{"compound": "GaNiF6", "space_group": "R-3", "method": "r²SCAN+U", "energy separation to the next valence band of the same spin [eV]": 0.01}
{"compound": "EuB5O7F3", "space_group": "Cmc21", "method": "DFT-r2SCAN", "energy separation to the next valence band of the same spin [eV]": 0.00}
{"compound": "Tc2O2F3", "space_group": "C2/c", "method": "DFT-r2SCAN", "energy separation to the next valence band of the same spin [eV]": 0.00}
{"compound": "UTl3F7", "space_group": "Cm", "method": "r²SCAN+U", "energy separation to the next valence band of the same spin [eV]": 0.10, "magnitude of the VBM offset between spin channels [eV]": 2.03}
{"compound": "beta-TiCl3", "space_group": "P63/mcm", "method": "r²SCAN+U+rVV10", "energy separation to the next valence band of the same spin [eV]": 1.66}
{"compound": "NpU2Tl3Te6", "space_group": "C2/m", "method": "r²SCAN+rVV10", "energy separation to the next valence band of the same spin [eV]": 0.00}
{"compound": "V2AuS4", "space_group": "Imm2", "method": "DFT-r2SCAN", "energy separation to the next valence band of the same spin [eV]": 0.00}
{"compound": "V13SrO18", "space_group": "P1", "method": "r²SCAN+U", "energy separation to the next valence band of the same spin [eV]": 0.01}